DFT results

r2SCAN-D4//ωB97X-D3(BJ) run on gas-phase electron-impact dissociative ionization e + PbH₂ → PbH⁺ + H + 2e (remark: not checked against measurements) finished: thermochemical threshold energy at 0 K = 9.51 eV
PBEsol on r2SCAN+rVV10 geometries run on Al-doped rutile TiO₂ with 2 Al replacing Ti and 1 O vacancy per 16 formula units, most stable candidate in the search, (100) layer of P1 symmetry locked in plane to the RuO₂ lattice, rutile prototype axes (remark: not checked against measurements; the rutile cell can't hold a distortion that may lower it) finished: mean Born effective charge of O along a = -2.79 e, mean Born effective charge of O along b = -2.76 e, mean Born effective charge of O along c = -3.11 e
r2SCAN+rVV10 run on HfO₂:(In,Ta) in the polar Pca2₁ phase, on 6.25% and 6.25% of cation sites respectively, zero stress, one Hf₂₈In₂Ta₂O₆₄ special quasirandom structure (SQS) finished: mean static permittivity (at fixed strain) = 21.3, static permittivity along the long axis a (at fixed strain) = 19.0, static permittivity along b (at fixed strain) = 23.2, static permittivity along the polar axis c (at fixed strain) = 21.7
r2SCAN on r2SCAN+rVV10 geometries run on Si(100)-(2×1), with one OH and one H on each dimer, and every OH on the same side of the row, O atom (in Cl2MoO2; bonded to Mo, and to Si of the surface) of reacted MoO2Cl2 (inserted into a surface Si-Si bond), coverage 0.85 per nm² (remark: other products may be lower; less sure, as electrons probably drifted into a level that the hole pulls down) finished: Bader charge of O (with the core hole, counting its charge) = -0.84 e, adsorbate's gain of Bader electrons with the core hole (which overstates the charge transfer) = 0.46